Computed values

Al3B3N5As (Amm2) by LAK (remark: doubtful: it includes the strain energy of another functional's geometry) → E$_f$ -0.54 eV atom⁻¹
AgCu2Sn (F-43m) by r2SCAN → E$_f$ 0.17 eV atom⁻¹
W2Re2S7Se (Pm) by SevenNet-0 (machine-learned potential) (remark: doubtful: it includes the strain energy of another functional's geometry) → E$_f$ -0.60 eV atom⁻¹
HfMo2CN2 (P-3m1) by PBEsol → E$_f$ -0.74 eV atom⁻¹
monoclinic YNbO$_4$ by LAK (remark: doubtful: it includes the strain energy of another functional's geometry) → E$_f$ -3.47 eV atom⁻¹
Ge2Ga2Te5 (P-3m1) by MACE-MPA-0 (machine-learned potential) (remark: doubtful: it includes the strain energy of another functional's geometry) → E$_f$ -0.16 eV atom⁻¹
orthorhombic PbCdSe$_2$ (No. 31) by rev-vdW-DF2 → E$_f$ -0.40 eV atom⁻¹
BAl2As2Sb (Imm2) by PBEsol → E$_f$ -0.09 eV atom⁻¹
rhombohedral InAlSe$_3$ (No. 155) by PBE+D3 → E$_f$ -0.65 eV atom⁻¹
monoclinic Au$_4$N$_3$Cl$_3$ (No. 5) by PBE → E$_f$ 0.79 eV atom⁻¹
orthorhombic ordered HgSe$_{0.75}$Te$_{0.25}$ (No. 25) by PBEsol → E$_f$ -0.18 eV atom⁻¹
δ′-NbN (No. 194) by PET-MAD-S 1.6 (machine-learned potential) → E$_f$ -1.15 eV atom⁻¹ [measured: NbN (phase not stated): formation enthalpy -59 kcal/mol (298 K)]
In3AlO6 (R3) by LDA (remark: doubtful: it includes the strain energy of another functional's geometry) → E$_f$ -2.20 eV atom⁻¹
hexagonal GaTe (No. 186) by LDA (remark: doubtful: it includes the strain energy of another functional's geometry) → E$_f$ -0.33 eV atom⁻¹ [measured: GaTe (C2/m): formation enthalpy -78 kJ/mol (298 K, calorimetry)]
rhombohedral SrZnSeTe (No. 160) by PBEsol → E$_f$ -0.97 eV atom⁻¹
tetragonal K$_2$TiWO$_6$ (No. 123) by LDA (remark: doubtful: it includes the strain energy of another functional's geometry) → E$_f$ -2.73 eV atom⁻¹
rhombohedral Al$_4$HfZrC$_5$ (No. 160) by RPBE (remark: doubtful: it includes the strain energy of another functional's geometry) → E$_f$ -0.43 eV atom⁻¹
Co2Cu (P4/mmm) by PBEsol (remark: doubtful: it includes the strain energy of another functional's geometry) → E$_f$ 0.85 eV atom⁻¹
trigonal InBP$_2$ (No. 156) by PET-OMat-S (machine-learned potential) → E$_f$ 0.15 eV atom⁻¹
rhombohedral Pb$_3$AsPO$_8$ (No. 160) by vdW-DF-cx (remark: doubtful: it includes the strain energy of another functional's geometry) → E$_f$ -1.61 eV atom⁻¹
monoclinic ordered HfS$_{1.25}$Te$_{0.75}$ (No. 6) by r2SCAN+rVV10 (remark: doubtful: it includes the strain energy of another functional's geometry) → E$_f$ -1.52 eV atom⁻¹
orthorhombic MoPd$_2$Co$_3$Si$_3$ (No. 38) by WC (remark: doubtful: it includes the strain energy of another functional's geometry) → E$_f$ -0.50 eV atom⁻¹
orthorhombic ordered PbHf$_{0.5}$Ti$_{0.5}$O$_3$ (No. 25) by PBE → E$_f$ -2.45 eV atom⁻¹
ScTaO4 (I-4m2) by r2SCAN (remark: doubtful: it includes the strain energy of another functional's geometry) → E$_f$ -3.47 eV atom⁻¹
Cd5S4Te (R-3m) by PET-MAD-S 1.6 (machine-learned potential) → E$_f$ -0.66 eV atom⁻¹
Hg5S3Se2 (I-4m2) by AM05 → E$_f$ -0.17 eV atom⁻¹
orthorhombic PdNiSi$_2$ (No. 31) by LDA → E$_f$ -0.57 eV atom⁻¹
orthorhombic ordered PbS$_{0.5}$Se$_{0.25}$Te$_{0.25}$ (No. 25) by LDA (remark: doubtful: it includes the strain energy of another functional's geometry) → E$_f$ -0.42 eV atom⁻¹
hexagonal PrHfCo$_5$ (No. 194) by PBE → E$_f$ -0.13 eV atom⁻¹
trigonal Cd$_2$SnS$_2$Se (No. 156) by MS2 (remark: doubtful: it includes the strain energy of another functional's geometry) → E$_f$ -0.40 eV atom⁻¹
WMo3N4 (P3m1), P3m1 order with 6% unlike pairs by PET-OMat-S (machine-learned potential) → E$_f$ -0.44 eV atom⁻¹
tetragonal ordered Cs$_{0.5}$Na$_{0.5}$TaO$_3$ (No. 123) by PBEsol → E$_f$ -2.57 eV atom⁻¹